Simulation summary

| Compound | Case | Theory | Remark | E_seg at the most stable site (reference: most stable site in bulk W, negative = bound) [eV] |
|---|---|---|---|---|
| P at the Σ9 (114)[1-10] symmetric tilt grain boundary in bcc W | 1.17 solute atoms per nm² | PBEsol | the same calculation in r2SCAN missed its lab check | -2.65 |